DFT results

transition-state theory on HSE06-D3(BJ)//r²SCAN+rVV10 predicts that the reaction O-H* + RuCp2 → O-Ru(C5H5)* + CpH (RuCp2 = bis(cyclopentadienyl)ruthenium) on amorphous SiO2 with 4.1 OH/nm² (A = 1.45 nm², P = 10 Pa) (remark: r2SCAN+rVV10 missed its lab check on sticking probabilities; includes a surface proton's move; one patch of a glass that a learned potential made; the adsorbed and transition states count from slightly different forms of the surface; the reference surface relaxed to a lower form; the slab has a lower form) has a lg(r_net / s⁻¹) per site, competing pathways excluded, T = 150 °C of -14.0, a lg(r_net / s⁻¹) per site, competing pathways excluded, T = 250 °C of -10.5, a lg(r_net / s⁻¹) per site, competing pathways excluded, T = 350 °C of -8.2 and a lg(r_net / s⁻¹) per site, competing pathways excluded, T = 450 °C of -6.7.
r²SCAN predicts that the bcc Mo(110) / L12 Al3Zr(111) junction (bottom → top, 12:3 surface cells, ε_max = 2.9%, close-packed rows ∥) (remark: an idealized interface) has a net Bader charge per unit area of the lower Mo of -4.0 e/nm² and a net Bader charge per area of the upper Al3Zr of 4.0 e/nm².
HSE06 on r²SCAN geometries gives an O atom (bonded to 2 In and 2 Zn at 1.95 to 2.23 Å) in amorphous indium zinc oxide with an atomic In:Zn ratio of 1:2 (melt-quench model no. 2, without defects) (remark: such values missed their lab check; a learned potential made the glass) a C_Q (e²qQ/h) of ¹⁷O of 2.73 MHz.
r²SCAN gives an O atom (bonded to 3 In; 3.62 Å from the defect) at interstitial H (charge -1; as H on metal; nearest metals In at 1.9 Å, In at 2.1 Å, Ga at 3.1 Å, Ga at 3.1 Å and Zn at 3.4 Å) in underdense amorphous InGaZnO4 of density 5.24 g/cm³ (remark: such values missed their lab check; a learned potential made the glass; usually not the lowest form at this charge) a C_Q (e²qQ/h) of ¹⁷O of 5.17 MHz and an EFG asymmetry parameter η of 0.58.
HSE predicts that the W interstitial in HfSiO4 (I41/amd) (remark: a lower state may be missing; this method missed its lab check on levels) has a PL band width W(300 K) for electron capture by the +3 state of 0.67 eV.
B3LYP-D4/C-PCM gives the intermediate in the aqueous cleavage of the Al-Sb bond of Al(OH)2(H2O)-SbH2 (a cluster model of AlSb) by OH⁻ (3 further explicit waters, etchant at 1 mol/L, hydrolysis; at this point: with the bond broken and no new group other than water on the metal) a distance between the central Al and the leaving Sb of 4.484 Å.
PBE0-D3(BJ)//ωB97X-D3(BJ) predicts that the gas-phase dissociative ionization e⁻ + SnH2(CO) → SnH2⁺ (as loosely held pieces) + CO + 2 e⁻ (remark: not checked against measurements) has a thermochemical onset at 0 K of 8.29 eV.
ωB97M-V with measured sublimation enthalpies and rev-vdW-DF2's formation energy of the solid predicts that the reaction 2 Ni(EtCp)2(g) + 4 SiHCl3(g) → Ni2Si(s) + 4 EtCpH(g) + 3 SiCl4(g) (EtCpH: 1-ethylcyclopentadiene) (remark: this method missed its lab check) has a 298 K reaction enthalpy of -3.21 eV.
PBE0-D3(BJ) on r²SCAN+rVV10 geometries gives one Cl2 molecule in low-k organosilicate glass (SiCOH) with a 2:3 CH3:Si ratio (Si27C18O45H54 supercell) (most stable location in one simulation box, center-to-nearest-atom distance in undisturbed glass: 1.96 Å, shortest contact: Cl···H 2.74 Å) (remark: not checked against measurements; the glass is a bond-switching model; for the intact gas, which may also react with the glass) a solution energy E_sol (gas-phase reference, negative = bound) of -0.24 eV.
transition-state theory on r²SCAN+rVV10 (no better than guessing on published processes) gives the initial uptake of bis(ethylcyclopentadienyl)ruthenium after the inhibitor iodoethane (100 Pa; a layer with a one-molecule gap in each cell wherever it stays) on bare Ru(0001) versus methylated amorphous SiO2 (a model of SiOCH), with 2.8 Si-CH3 and 1.4 OH per nm² (p_precursor = 10 Pa) (remark: this method missed its lab check on sticking probabilities; first steps on ideal surfaces, not a film's selectivity; one patch of a glass that a learned potential made; the slab may have a lower form; this approach missed its lab check on selectivity; uptake on Ru(0001) may be too high; uptake on SiOCH may be too high) a log10(R_Ru(0001)/R_SiOCH) for uptake at 250 °C of 18.6 and a log10(R_Ru(0001)/R_SiOCH) for uptake at 350 °C of 15.6.
r²SCAN with spin–orbit coupling gives intermetallic Sr5Sn3 (I4/mcm) (cell and coordinates from the r²SCAN meta-GGA) (remark: the structure isn't fully relaxed; its Fermi surface is small, so slight doping could change this greatly) a ballistic-limit conductance per cross-sectional area, current crossing the (001) plane of 0.0199 ×10¹⁵ S/m², a ballistic-limit conductance per cross-sectional area, current crossing the (100) plane of 0.0272 ×10¹⁵ S/m², a ballistic-limit conductance per cross-sectional area, current crossing the (110) plane of 0.0283 ×10¹⁵ S/m², a ballistic-limit conductance per cross-sectional area, current crossing the (101) plane of 0.0266 ×10¹⁵ S/m² and a ballistic-limit conductance per cross-sectional area, current crossing the (111) plane of 0.0278 ×10¹⁵ S/m².
r²SCAN+rVV10 predicts that the reaction BuNH2 → C4H10N* + H* (by N-H scission, opening one of the surface's Si-N bonds; BuNH2 = butylamine) on amorphous Si3N4 with 4.3×10¹⁴ cm⁻² NH2 and 4.3×10¹⁴ cm⁻² NH (slab cell with a surface area of 1.16 nm²) (remark: one patch of a glass that a learned potential made; the slab has a lower form) has a H–N separation at the saddle point for the bond that forms of 1.66 Å, a N–Si separation at the saddle point for the bond that forms of 1.90 Å, a N–H separation at the saddle point for the bond that breaks of 1.07 Å, a N–Si separation at the saddle point for the bond that breaks of 2.63 Å and a lower bound for the imaginary normal-mode frequency of the first-order saddle point of 269 1/cm.
transition-state theory on r²SCAN+rVV10 (no better than guessing on published processes) gives the initial uptake of MoCl5 after the inhibitor acetic acid (100 Pa; a full layer wherever it stays) on clean platinum (111) versus OH-terminated amorphous SiO2 (4.1 OH/nm²) (p_precursor = 10 Pa) (remark: this method missed its lab check on sticking probabilities; first steps on ideal surfaces, not a film's selectivity; one patch of a glass that a learned potential made; the limits are for a further step that takes 1 s or no time; the slab has a lower form; this approach missed its lab check on selectivity) a lower limit of log_10[R_uptake(Pt(111))/R_uptake(SiO2)] at 250 °C of -5.4 and an upper bound for the uptake rate on Pt(111) relative to that on SiO2, as log10, at 250 °C of 17.7.
r²SCAN+rVV10 gives wurtzite GaN alloyed with Mg and Ta at 33.3% and 16.7% of the cation sites, respectively (zero external stress, random alloy modelled by one Ga24Mg16Ta8N48 SQS) (remark: not checked against measurements) a clamped static relative permittivity perpendicular to the c axis of 10.40 and an ε_∥(0) for E ∥ c at fixed strain of 12.47.
ωB97M-V/SMD//B3LYP-D4 predicts that the second transition state in the aqueous cleavage of the Si-N bond of Si(NH2)3-N(SiH3)2 (a cluster model of silicon nitride) by NH2OH (by its O) (3 further explicit waters, etchant at 1 mol/L, associative path; at this point: H transfer) has a Wiberg bond index (WBI) for the Si-N bond to the departing group of 0.66, an IAO charge on the central Si atom of 1.71 e and a leaving N atom charge (IAO) of -1.33 e.
r²SCAN+rVV10 predicts that one tantalum atom on an unsupported 1H-WSe2 monolayer with two neighbouring columns of selenium removed (at the first-order saddle point of the penetration path) has an energy required to deform the sheet of 3.12 eV.
ωB97X-D3(BJ) gives gaseous GeClBr⁺ (doublet, cation of: bromochlorogermylene) a Ge–Cl interatomic distance of 2.068 Å, a Ge–Br interatomic distance of 2.218 Å and a Br-Ge-Cl bond angle of 120 °.
PBEsol + Boltzmann transport with a constant relaxation time gives intermetallic Y3Au2 (P4/mbm) (cell and coordinates from the r²SCAN meta-GGA) (remark: the same calculation in r2SCAN missed its lab check on Hall coefficients for a constant mean free path) an ordinary low-field Hall coefficient R_H for B ∥ a at 295 K (negative for electrons) of -5.01 ×10⁻¹⁰ m³/C, a low-field ordinary R_H (295 K, H ∥ c) of 14.1 ×10⁻¹⁰ m³/C and a directionally averaged low-field Hall coefficient R_0 at T = 295 K of 1.36 ×10⁻¹⁰ m³/C.
HSE06 on r²SCAN+rVV10 geometries gives polar o-HfO2 co-doped on the cation sublattice with Lu (6.25%) and Ta (6.25%) (σ = 0, one Hf28Lu2Ta2O64 SQS supercell, coherent polarization reversal with polar/spacer layer exchange) (remark: another path to the same state is lower) a calculated bandgap (at the transition state) of 5.83 eV.
PBEsol on r²SCAN+rVV10 geometries gives Sc_Al–O_N pair at the 180° (10-10) domain wall in wurtzite AlN ({10-10} inversion domain boundary, IDB* structure, charge state q = +1, defect at (0.333, 0.667, 0) and (0.667, 0.333, 0) in fractions of the nonpolar parent cell, defect coverage one per 93 Å²) (remark: not checked against measurements; uncorrected for its images' field, which can attract the wall) a defect–wall interaction energy, with attraction counted as positive of 0.104 eV and an absolute difference in defect energy between the two domains of 0.000 eV.
HSE06 on r²SCAN geometries gives ZnO (P63mc) with Zr on 2.78% of the Zn sites (1.2×10²¹ cm⁻³) (periodic array of neutral dopants, at the undoped r2SCAN lattice, no spin-orbit coupling) (remark: this method missed its lab check) a calculated shift in bandgap energy from the undoped to the doped crystal (host-like band edges) of -0.230 eV.
rev-vdW-DF2 gives solid Al2(C9H10NO)2(Me)4 (C9H10NO has SMILES [O-]C1CCCc2cccnc21) (molecular crystal, space group C2, 1 formula unit per primitive cell, an ordered model of a disordered crystal) an average Al-N bond distance of 2.141 Å, an average Al-O bond distance of 1.923 Å, an average Al-C bond distance of 2.001 Å, a nearest C–H distance between neighboring molecules of 2.68 Å, a closest intermolecular H···H contact of 2.21 Å and a nearest N–H distance between neighboring molecules of 2.85 Å.
transition-state theory on optB88-vdW//r²SCAN+rVV10 predicts that the reaction O-[C3H9Si]* + Ru(EtCp)2 → O-Ru(EtCp)* + [C3H9Si]EtCp (Ru(EtCp)2 = bis(ethylcyclopentadienyl)ruthenium) at a full inhibitor layer of (dimethylamino)trimethylsilane (bound by SiMe3(NMe2) + H* → SiC3H9* + C2H7N; 3.9 per nm²), less one molecule per cell, on amorphous Ta2O5 with 4.7 OH/nm² (A = 1.27 nm², P = 10 Pa) (remark: not checked against measurements; a higher saddle may lie on the way; crowded by its periodic images; from a constrained structure, not a true saddle; one patch of a glass that a learned potential made; the slab has a lower form; with estimated vibrations) has a lg(r_net / s⁻¹) per site, competing pathways excluded, T = 150 °C of -29.3, a lg(r_net / s⁻¹) per site, competing pathways excluded, T = 250 °C of -23.3 and a lg(r_net / s⁻¹) per site, competing pathways excluded, T = 350 °C of -19.7.
r²SCAN+rVV10 with PBEsol's Born charges and ε∞ predicts that B1 MgO with 2 substitutional Be on the Mg sublattice per 16-formula-unit supercell (one quasi-random cell, (111) film at -2% biaxial strain, space group P1, pseudocubic axes a ≤ b ≤ c, single domain at 0 K and fixed strain) (remark: not checked against measurements; r2SCAN+rVV10 misses the rise in permittivity seen in real (Be,Mg)O films) has an out-of-plane differential permittivity averaged over fields from −1 to +1 MV/cm of 9.21, an induced OOP polarization at a bias field of 1 MV/cm of 0.73 μC/cm² and a stored energy density U (E = 1 MV/cm, out of plane) of 0.36 J/cm³.
DD-r²SCAN gives Mg on Si's site in diamond cubic Si (Fd-3m) (net spin 2 μB at charge 0 and 1 μB at charge -1) (remark: the spin is unsure; the carrier changes its orbital on the way; from an extrapolated curve; such barriers missed their lab check, and real ones can be far lower) an E_b,p (classical, CC diagram, q = -1 before capture) of 0.53 eV.
r²SCAN+rVV10 predicts that a freestanding (111)-oriented HfO2 thin film 3 cation layers thick, cut from the ferroelectric orthorhombic Pca2_1 phase (c as the polar axis, uptake of 4 H2O per surface in a 45 Å² cell) (remark: not checked against measurements) has a cation interlayer relaxation Δd_1,2 vs. bulk (counted from the P+ surface) of 1.0 % and a cation interlayer relaxation Δd_2,3 vs. bulk (counted from the P+ surface) of 0.3 %.
HSE06+rVV10 on r²SCAN+rVV10 geometries predicts that K adatom on free-standing 1H-MoS2 monolayer with a MoS_6 vacancy, one Mo removed with all six nearest S (remark: not checked against measurements; the empty opening is metastable) has a ΔE‡ for passage through the sheet, relative to the landing site of 1.34 eV.
GGA-PBEsol gives wurtzite Al0.67Sc0.33N doped with 16.7% In on the cation sites (unstressed, one Al24Sc16In8N48 SQS, uniform polarity inversion across the flat-layer hexagonal state) (remark: the same calculation in r2SCAN+rVV10 missed its lab check; real films switch at far lower fields) an intrinsic coercive field for forward switching, from the steepest slope of the energy path of 12.4 MV/cm and an ideal coercive field from the steepest point of the switching energy profile, backward of 12.8 MV/cm.
rev-vdW-DF2//r²SCAN+rVV10 gives the reaction BuPO3H2 → C4H10O3P* + H* (by C-H scission; BuPO3H2 = butylphosphonic acid) on bare (111) face of copper (slab cell with a surface area of 1.48 nm²) (remark: not checked against measurements) a ΔE, separated reactants → adsorbed products, annealed surface of -0.22 eV.
r²SCAN+rVV10 predicts that wurtzite GaN alloyed with Mg and Zr at 8.33% and 8.33% of the cation sites, respectively (film orientation (0001), 0% biaxial strain, Ga40Mg4Zr4N48 simulation cell, one quasi-random structure) (remark: this method missed its lab check) has an ordinary component of the high-frequency dielectric tensor, E ⊥ c of 5.60 and an ion-clamped dielectric constant parallel to c of 5.77.
DD-PBE0 on HSE06 geometries gives an O vacancy in zircon (ZrSiO4) (charge -1, spin 1/2, about Cs symmetry, nucleus: Si with 3 O at 1.68 to 1.69 Å, 3.25 Å from the atom with the most spin) (remark: the isotropic part lacks core polarization) an isotropic part of the ²⁹Si hyperfine tensor of 49.9 MHz and an A_dip(²⁹Si) (A∥ = A_iso + 2A_dip) of -2.18 MHz.
HSE predicts that a stack of orthorhombic Hf0.5Zr0.5O2 between TiN(111) electrodes (interface #1) (remark: one small model of the interface; run without spin; this method failed its lab check) has a Φ_Bn = E_C(oxide) − E_F(metal) of 0.73 eV.